DFT results

Crystal  System  Functional  Remark  Result
amorphous InGaZnO4  O atom (neighbours Ga at 1.83 Å (which has 4 O), Zn at 1.91 Å (3 O), In at 2.03 Å (3 O); 2.98 Å from the defect) at an O vacancy holding one H (charge 0; as H on metal; the missing O was bonded to 3 In and 1 Zn; nearest metals In at 2.1 Å, Zn at 2.3 Å, In at 2.5 Å, In at 2.8 Å and Ga at 3.0 Å)  HSE06 on r2SCAN geometries  a learned potential made the glass; this form is never the stable one in HSE06  s-like net spin within the atom's PAW radius 0.005 electrons; p-electron spin moment of the atom within its PAW sphere 0.060 electrons
amorphous Ga-Zn oxide (Ga:Zn = 1:2)  O atom (neighbours Ga at 1.84 Å (which has 4 O), Zn at 1.94 Å (4 O), Zn at 2.04 Å (4 O); 2.88 Å from the defect) at an O vacancy (charge +1; the missing O was bonded to 1 Ga and 2 Zn; nearest metals Ga at 1.7 Å, Zn at 2.0 Å, Zn at 2.3 Å, Ga at 3.2 Å and Ga at 3.5 Å)  HSE06 on r2SCAN geometries  a learned potential made the glass; this form is never the stable one in HSE06  s-like net spin within the atom's PAW radius 0.008 electrons; p-electron spin moment of the atom within its PAW sphere 0.043 electrons
a-In-Ga-O (cation ratio In:Ga = 1:5)  Ga atom (neighbours O at 1.89, 1.89 and 1.89 Å; nearest metal Ga at 3.03 Å; 2.33 Å from the defect) with the most spin in its sphere at an O vacancy holding one H (charge 0; as H on metal; the missing O was bonded to 3 Ga; nearest metals Ga at 1.6 Å, Ga at 1.9 Å, Ga at 2.3 Å, Ga at 3.4 Å and Ga at 3.6 Å)  LAK on r2SCAN geometries  a learned potential made the glass; this form is never the stable one in HSE06  s-like net spin within the atom's PAW radius 0.165 electrons; p-electron spin moment of the atom within its PAW sphere 0.125 electrons; d-orbital spin population in the atom's PAW sphere 0.001 electrons
a-In-Ga-O (cation ratio In:Ga = 1:2)  O atom (neighbours Ga at 1.88 Å (which has 4 O), Ga at 2.08 Å (5 O), In at 2.22 Å (5 O), In at 2.35 Å (6 O); 2.41 Å from the defect) at an O vacancy (charge +1; the missing O was bonded to 1 In and 2 Ga; nearest metals Ga at 1.5 Å, Ga at 1.9 Å, In at 2.4 Å, Ga at 3.5 Å and Ga at 3.5 Å)  HSE06 on r2SCAN geometries  a learned potential made the glass; this form is never the stable one in HSE06  s-like net spin within the atom's PAW radius 0.005 electrons; p-electron spin moment of the atom within its PAW sphere 0.059 electrons
a-Ga-Zn-O (cation ratio Ga:Zn = 2:1)  Ga atom (neighbours O at 1.83, 1.86 and 1.87 Å; nearest metal Zn at 2.64 Å; 4.53 Å from the defect) with the most spin in its sphere at an O vacancy holding one H (charge 0; as H on metal; the missing O was bonded to 2 Ga and 1 Zn; nearest metals Ga at 1.9 Å, Ga at 2.0 Å, Zn at 2.1 Å, Ga at 2.6 Å and Zn at 3.1 Å)  HSE06 on r2SCAN geometries  a learned potential made the glass; this form is never the stable one in HSE06  s-like net spin within the atom's PAW radius 0.119 electrons; p-electron spin moment of the atom within its PAW sphere 0.117 electrons; d-orbital spin population in the atom's PAW sphere 0.010 electrons
In-Ga-Zn oxide (amorphous, 1:3:2 metal atomic ratio)  Zn atom (neighbours O at 1.88, 2.02, 2.09 and 2.09 Å; H at 1.77 Å; nearest metal Ga at 2.88 Å; 1.77 Å from the defect) at interstitial H (charge 0; as H on metal; nearest metals Zn at 1.8 Å, Ga at 2.4 Å, Ga at 2.6 Å, Ga at 3.1 Å and Ga at 3.3 Å)  HSE06 on r2SCAN geometries  a learned potential made the glass; this form is never the stable one in HSE06  s-like net spin within the atom's PAW radius -0.008 electrons; p-electron spin moment of the atom within its PAW sphere 0.016 electrons; d-orbital spin population in the atom's PAW sphere 0.061 electrons
In-Ga-Zn oxide (amorphous, 1:1:2 metal atomic ratio)  Zn atom (neighbours O at 1.91, 1.93 and 1.98 Å; H at 1.80 Å; nearest metal Zn at 2.67 Å; 1.8 Å from the defect) at interstitial H (charge 0; as H on metal; nearest metals Zn at 1.8 Å, Zn at 1.8 Å, Ga at 2.5 Å, Zn at 2.9 Å and Zn at 3.0 Å)  r2SCAN meta-GGA  a learned potential made the glass; the structure isn't a minimum in HSE06; this form is never the stable one in HSE06  s-like net spin within the atom's PAW radius -0.009 electrons; p-electron spin moment of the atom within its PAW sphere 0.016 electrons; d-orbital spin population in the atom's PAW sphere 0.052 electrons
In-Ga-Zn oxide (amorphous, 3:1:2 metal atomic ratio)  Zn atom (neighbours O at 2.02, 2.06, 2.09, 2.17 and 2.19 Å; H at 1.92 Å; nearest metal Ga at 2.84 Å; 1.92 Å from the defect) at interstitial H (charge 0; as H on metal; nearest metals Zn at 1.9 Å, In at 2.0 Å, Ga at 2.6 Å, In at 2.9 Å and Zn at 3.0 Å)  HSE06 on r2SCAN geometries  a learned potential made the glass; the structure isn't a minimum in HSE06; this form is never the stable one in HSE06  s-like net spin within the atom's PAW radius -0.009 electrons; p-electron spin moment of the atom within its PAW sphere -0.005 electrons; d-orbital spin population in the atom's PAW sphere 0.047 electrons
a-Ga-Zn-O (cation ratio Ga:Zn = 5:1)  Ga atom (neighbours O at 1.79, 1.84, 1.89 and 1.92 Å; nearest metal Ga at 3.01 Å; 4.45 Å from the defect) at an O vacancy holding one H (charge 0; as H on metal; the missing O was bonded to 3 Ga; nearest metals Ga at 1.7 Å, Ga at 1.8 Å, Ga at 2.4 Å, Ga at 3.4 Å and Ga at 3.7 Å)  LAK on r2SCAN geometries  a learned potential made the glass; this form is never the stable one in HSE06  s-like net spin within the atom's PAW radius 0.001 electrons; p-electron spin moment of the atom within its PAW sphere 0.002 electrons; d-orbital spin population in the atom's PAW sphere 0.001 electrons
In-Ga-Zn oxide (amorphous, 1:4:1 metal atomic ratio)  In atom (neighbours O at 2.14, 2.15, 2.16, 2.22 and 2.23 Å; nearest metal Ga at 3.00 Å; 4.3 Å from the defect) at an O vacancy (charge +1; the missing O was bonded to 1 In and 2 Ga; nearest metals In at 1.2 Å, Ga at 2.6 Å, Ga at 3.1 Å, Ga at 3.3 Å and Zn at 3.4 Å)  LAK on r2SCAN geometries  a learned potential made the glass; this form is never the stable one in HSE06  s-like net spin within the atom's PAW radius 0.002 electrons; p-electron spin moment of the atom within its PAW sphere 0.000 electrons; d-orbital spin population in the atom's PAW sphere 0.001 electrons
amorphous In-Ga-Zn oxide (In:Ga:Zn = 1:1:4)  O atom (neighbours Ga at 1.90 Å (which has 3 O), In at 2.10 Å (4 O), In at 2.20 Å (6 O), Zn at 2.24 Å (4 O); 2.75 Å from the defect) at an O vacancy (charge +1; the missing O was bonded to 1 In, 1 Ga and 1 Zn; nearest metals Ga at 1.7 Å, In at 2.1 Å, Zn at 2.4 Å, In at 3.5 Å and In at 3.5 Å)  r2SCAN meta-GGA  a learned potential made the glass; it may ionize in a larger cell; this form is never the stable one in HSE06  s-like net spin within the atom's PAW radius 0.006 electrons; p-electron spin moment of the atom within its PAW sphere 0.037 electrons
In-Ga-Zn oxide (amorphous, 1:3:6 metal atomic ratio)  Zn atom (neighbours O at 1.94, 1.97, 2.00 and 2.37 Å; nearest metal Ga at 2.84 Å; 2.07 Å from the defect) at an O vacancy (charge +1; the missing O was bonded to 1 Ga and 3 Zn; nearest metals Ga at 1.7 Å, Zn at 2.1 Å, Zn at 2.4 Å, Zn at 2.7 Å and Zn at 3.3 Å)  r2SCAN meta-GGA  a learned potential made the glass; this form is never the stable one in HSE06  s-like net spin within the atom's PAW radius 0.005 electrons; p-electron spin moment of the atom within its PAW sphere 0.004 electrons; d-orbital spin population in the atom's PAW sphere 0.013 electrons
amorphous In-Zn oxide (In:Zn = 1:5)  In atom (neighbours O at 2.10, 2.11, 2.18, 2.22 and 2.34 Å; nearest metal Zn at 3.01 Å; 6.63 Å from the defect) at an O vacancy (charge +1; the missing O was bonded to 2 In and 2 Zn; nearest metals Zn at 2.0 Å, In at 2.3 Å, Zn at 2.5 Å, In at 2.9 Å and Zn at 3.3 Å)  r2SCAN meta-GGA  a learned potential made the glass; it may ionize in a larger cell; this form is never the stable one in HSE06  s-like net spin within the atom's PAW radius 0.004 electrons; p-electron spin moment of the atom within its PAW sphere 0.000 electrons; d-orbital spin population in the atom's PAW sphere 0.000 electrons
In-Ga-Zn oxide (amorphous, 5:1:6 metal atomic ratio)  O atom (neighbours Zn at 1.91 Å (which has 3 O), Zn at 1.98 Å (4 O), Zn at 1.98 Å (4 O), Zn at 2.07 Å (4 O); 3.52 Å from the defect) at an O vacancy (charge +1; the missing O was bonded to 1 In and 2 Zn; nearest metals Zn at 1.9 Å, Zn at 1.9 Å, In at 2.3 Å, Zn at 2.8 Å and Zn at 3.1 Å)  r2SCAN meta-GGA  a learned potential made the glass; it may ionize in a larger cell; this form is never the stable one in HSE06  s-like net spin within the atom's PAW radius 0.003 electrons; p-electron spin moment of the atom within its PAW sphere 0.031 electrons
amorphous In-Zn oxide (In:Zn = 2:1)  Zn atom (neighbours O at 1.94, 1.95, 2.02 and 2.05 Å; H at 1.85 Å; nearest metal Zn at 2.75 Å; 1.85 Å from the defect) at interstitial H (charge 0; as H on metal; nearest metals Zn at 1.8 Å, Zn at 1.9 Å, Zn at 2.4 Å, In at 2.6 Å and In at 2.9 Å)  LAK on r2SCAN geometries  a learned potential made the glass; the structure isn't a minimum in HSE06; this form is never the stable one in HSE06  s-like net spin within the atom's PAW radius -0.012 electrons; p-electron spin moment of the atom within its PAW sphere -0.006 electrons; d-orbital spin population in the atom's PAW sphere 0.058 electrons
In-Ga-Zn oxide (amorphous, 1:2:1 metal atomic ratio)  Ga atom (neighbours O at 1.81, 1.85, 1.90 and 1.92 Å; nearest metal Ga at 2.73 Å; 4.51 Å from the defect) at an O vacancy (charge +1; the missing O was bonded to 1 In and 2 Ga; nearest metals In at 1.7 Å, Ga at 2.0 Å, Ga at 2.0 Å, Ga at 3.6 Å and Ga at 3.8 Å)  r2SCAN meta-GGA  a learned potential made the glass; this form is never the stable one in HSE06  s-like net spin within the atom's PAW radius 0.002 electrons; p-electron spin moment of the atom within its PAW sphere 0.002 electrons; d-orbital spin population in the atom's PAW sphere 0.001 electrons